compound	case	theory	remark	standard free energy change ΔG° at 25 °C [kJ mol⁻¹]
aqueous conversion of [Sn(C6H5O2)(H2O)2]⁺ (distorted seesaw, singlet, ligand bound by 1 phenolic O and 1 phenolic OH, protonated at coordinated phenolic O) to [Sn(C6H5O2)(H2O)3]⁺ (seesaw, singlet, ligand bound by 1 phenolic O, protonated at phenolic O)	balanced by liquid water; ligand, in any protonation state: catecholate	LC-ωPBE-D3(BJ)/SMD//B3LYP-D4 with no outer waters	not checked against measurements	22.8